First-principles data

| Crystal | Space group | Method | ΔH_f [eV/atom] |
|---|---|---|---|
| WRh₂O₆ | P-31m | r2SCAN+U | -1.47 |
| VSn₃Zn₅N₉ | P2₁ | r2SCAN | -0.25 |